PBE+D4 run on Cs2Na2Sb2O5 in Cm, monoclinic, +2% biaxial strain in the (010) plane finished: calculated band gap = 2.7 eV
HSE06@PBE run on PbSi7C8 in P3m1, trigonal finished: calculated band gap = 1.0 eV